DFT results

Q: What does r2SCAN give for the 193Ir Mössbauer spectrum of Mg16IrAl12 (R3m)?
A: The iridium quadrupole splitting Δ is -0.15 mm/s.

Task: estimate the r2SCAN+rVV10 result for K2OsCOBr5 (Pnma).
Answer: Os quadrupolar coupling magnitude 1259 MHz, highest-frequency Os NQR line 630 MHz, principal EFG component Vzz at the C site -6.00 ×10²¹ V/m², principal EFG component Vzz at the O site 0.45 ×10²¹ V/m² and quadrupole asymmetry parameter for oxygen 0.65

Q: What does r2SCAN+rVV10 shifted to the HSE06 gap give for monoclinic Rb6Cl5 (C2/m)?
A: The calculated energy difference ΔE (absorption onset minus band gap) is 0.23 eV, the direct optical absorption onset E_onset at 10 μm⁻¹ is 1.03 eV, the α_direct at λ = 589 nm is 19 per μm and the η_max of an ideal 0.5 μm thick solar cell (direct transitions only) is 13.0 %.

Task: estimate the r2SCAN result for the 197Au Mössbauer resonance in rhombohedral Dy2AuAl6Si4 (R-3m).
Answer: gold quadrupole splitting Δ 0.85 mm/s, principal EFG component Vzz at the Au site 8.02 ×10²¹ V/m² and quadrupole asymmetry parameter for gold 0.00